First-principles data

Nb2PtZr (space group Ama2) (under 6 GPa) was studied in r2SCAN-L, where its density of states within about 0.2 eV of the Fermi level equals 0.658 states/eV per atom.
Within WC, ordered In0.75Ga0.25As0.5Sb0.5 (space group Fmm2) (biaxially strained by +1.5% in the (001) plane) (remark: doubtful: the gap is so narrow that the bands may be crossed or inverted) is found to have a theoretical band gap of 0.02 eV.